Formula, Space group, System, Method, Remark, Result
orthorhombic MnCo2Sn3, Cmmm, "+2% biaxial strain in the (100) plane, other dimensions held", PET-OMat-S (machine-learned potential), -, lowest optical-branch frequency at the BZ center (negative for an imaginary mode) 73.61 1/cm
cubic VCo, Pm-3m, on the lattice of VRu, GGA-PBEsol, -, electronic density of states near the Fermi level (within about 0.2 eV) 1.026 states/eV per atom; average vF 2.436 10⁵ m/s; spin polarization ratio near the Fermi energy 72.88 %; maximum local spin moment 1.299 μB
L12 CrPd3, Pm-3m, +2.25% shear strain between [110] and [001], GGA-PBEsol, not the ground state, calculated electronic band gap 0.00 eV
tetragonal HfTi3Mo2Pt2, I4mm, +1.2% biaxial strain in the (110) plane, PET-OMat-S (machine-learned potential), -, "strain energy 2.964 meV/atom; average in-plane normal stress (+ tensile, − compressive) 2.476 GPa"